Calculations on OH⁺ formation by elimination of neutral SiF(OH) from gas-phase SiF(OH)2⁺ with ωB97M-V//ωB97X-D3(BJ) (remark: not checked against measurements) yield a ΔE of dissociation at 0 K of 8.85 eV. With ωB97M-V//ωB97X-D3(BJ), we obtain for anion dissociation (GaF2I⁻ → GaF2 + I⁻, gas phase) (remark: not checked against measurements) a ΔE of dissociation at 0 K of 1.85 eV.